DFT results

crystal; symmetry; theory; remark; result
ZrCuSiAs-type LaZnAsO; P4/nmm; DFT (r2SCAN); without LO-TO splitting; highest zone-center phonon 428 cm-1
trigonal SnPbSi2Te6; P312, #149; rVV10; -; lowest optical phonon at the zone centre (negative if imaginary) 14.31 cm⁻¹